Computed values

With PBEsol, we obtain for tetragonal Al10Co2NiTi (I4/mmm) (remark: doubtful: the cell and its end members may not have kept one structure) a mixing energy relative to TiCoAl5 and NiCoAl5 in the P4/mmm structure of 25.95 meV per atom.